Simulation summary

Within HSE06+D3(BJ), a selenium-on-sulfur substitution (Se$_\text{S}$) in 1T-TiS$_2$ (space group P-3m1, no. 164) (sublattice concentration 1/18) is found to have a substitution energy of 0.44 eV.